Calculated properties

[DD-PBE0 on HSE06 geometries] 4H-silicon carbide, nickel at the silicon position, 4H polytype, charge -1, spin 3/2, on the hexagonal site of Si, about C3v symmetry, nucleus: C with 4 Si at 1.87 to 1.90 Å, 4.76 Å from the atom with the most spin, mean of 6 alike: ¹³C Fermi contact term a = 3.09 MHz, axial component b of the carbon-13 hyperfine tensor (A∥ = a + 2b) = 0.90 MHz, integrated spin magnetization in the atom's Voronoi volume = 0.021 electrons